Compound & Symmetry & Case & Method & Remark & Bulk modulus B [GPa] \\
\hline
Ba₂SnBi₅ & I4mm & - & DFT (PBEsol) & - & 37 \\
TiMnFePt & F4̄3m & - & MACE-MPA-0 (machine-learned potential) & - & 173 \\
LuOs2Ge2 & I4/mmm & - & DFT (r2SCAN) & - & 170 \\
PbZn2O3 & Immm & - & optB88-vdW & - & 129 \\
BaSrNi2Rh4In8 & P2/m & - & DFT (PBEsol) & - & 72 \\
TiAl₄ & I4/m & - & DFT (r2SCAN) & - & 105 \\
InGaBi₂ & P3m1 & - & MACE-MPA-0 (machine-learned potential) & - & 34 \\
Mg₄LaGe₃ & P4/mmm & - & hybrid DFT (HSE06) & - & 60 \\
HfSeH₂ & R3m & - & DFT (r2SCAN) & - & 114 \\
Ta₃CP & Cmcm & - & SevenNet-l3i5 (machine-learned potential) & - & 215 \\
Fr₂PdH₄ & I4/mmm & - & PET-MAD-S 1.6 (machine-learned potential) & - & 11 \\
Li₂HgSiSeTe₃ & P1 & - & PET-OMAD-S (machine-learned potential) & - & 17 \\
Cu₂ZnTiS₂Se₂ & Fmm2 & - & DFT (r2SCAN) & - & 76 \\
La₄HfZrO₁₀ & Amm2 & - & MACE-MPA-0 (machine-learned potential) & - & 117 \\
Ba₂RuN₂ & I4/mmm & - & PET-OMat-S (machine-learned potential) & - & 53 \\
CoPdGeSi₃ & R3m & on the lattice of CoNiGeSi3 & MACE-MPA-0 (machine-learned potential) & - & 221 \\
Ir₂Si & Fm3̄m & - & DFT (r2SCAN) & - & 277 \\
Co₅Al & P6̄2m & - & PET-OMat-S (machine-learned potential) & - & 173 \\
MnNi₂Co₃ & C2/m & - & MACE-MPA-0 (machine-learned potential) & - & 171 \\
Mn2Pd4InBi & R-3m & - & DFT (PBEsol) & - & 134 \\
SrCa₃SiGe & Cm & - & MACE-MPA-0+D3(BJ) (machine-learned potential) & - & 39 \\
Mn₂Fe₃Ni₅ & P4/mmm & - & DFT (r2SCAN) & doubtful: it relaxed to a cell whose proportions differ from the given one's by over 8% & 173 \\
IrNi₂Ge₄ & R3̄m & - & PET-OMat-S (machine-learned potential) & - & 131 \\
MgPb4S3Se2 & I4/mmm & - & DFT (PBEsol) & - & 52 \\